Simulation summary

formula, space group, system, functional, "shortest Ti–Ga bond length, q = +2 [Å]", "shortest Ti–Ga bond length, q = +1 [Å]"
luzonite Ga3AlAs4, P-43m, "interstitial Ti, an ordered alloy", HSE06, 2.67, 2.62